Computed values

PET-OMat-S (machine-learned potential) predicts that a neutral Se-on-S antisite (site 5 of 5) in MgZn5S5Se (P3m1) (48-atom cell, from the pure elements) has a formation energy of 0.24 eV.
DFT-HSE06 gives In3Ga3P4Sb2 (P1) a density of states within about 0.4 eV of the Fermi level of 0.015 states/eV per atom.
DFT-HSE06 predicts that the point defect Vac_Te (q = 0) (next to 3 Bi) in Ge₂Bi₂STe₄ (R3m) (36 atoms per supercell, pure elements as reference) (remark: doubtful: it includes the strain energy of another functional's geometry) has a formation energy of 1.36 eV.
DFT-r2SCAN predicts that the (100) surface of NaAgF2 (C2/m) (10.9 Å film) has a calculated smallest direct gap of 2.668 eV.
DFT-r2SCAN gives the (10-10) face of ordered In₀.₅Ga₀.₅O (R-3m) (4.3 Å thin film) (remark: doubtful) a work function of 4.94 eV.
r²SCAN+SOC gives the point defect Ga_Ag (q = 0) in Au₅AgGa (P4/mmm) (calculated in a cell of 28 atoms) a density of states within about 0.4 eV of the Fermi level of 0.296 states/eV per atom.
HSE06+D3 predicts that an atomically thin sheet of ordered HfS₁.₅Te₀.₅ (Pm) (layer count 2) has a mean distance to the nearest neighbour of 2.584 Å, a height between the outermost atoms of 9.749 Å and a mean spacing of the layers of 6.460 Å.
DFT-HSE06 gives Cu substituting for Ag in SrAg2GeS4 (I222) (1 in 8) a substitution energy of -0.17 eV.
DFT-r2SCAN predicts that Ir₅In₃ (Cmmm) has a lattice constant a of 7.444 Å, a lattice constant b of 8.367 Å and a lattice constant c of 4.143 Å.
DFT-r2SCAN predicts that the (010) face of dihafnium nitride (Pnnm) (13.6 Å thin film) has a work function of 3.73 eV.
DFT-r2SCAN predicts that the point defect Si_Ge in ordered V₃Sn₀.₅Ge₀.₅ (Pm-3) (1 in every 4 substituted) has a substitution energy of -0.47 eV.
DFT-PBEsol predicts that Fr₂MnCl₄ (I4/mmm) has a calculated widest gap near the Fermi level of 2.249 eV and a calculated gap between filled and empty levels of 2.249 eV.
DFT-r2SCAN predicts that Nb₄PdPt₅ (Cmmm) has a formation energy of -0.59 eV/atom.
PET-MAD-S 1.6 (machine-learned potential) predicts that Sn substituting for Ti (site 1 of 2) in Ti3C2O (C2/m) (1 in 18) has a substitution energy of 5.88 eV.
HISS gives the (010) face of Na₅InO₄ (Pmmn) (7.6 Å thin film) a calculated band gap of 3.25 eV.
HISS gives an atomically thin sheet of PbSnSSe (Pm) (1-layer-thick film) a calculated smallest direct gap of 1.823 eV.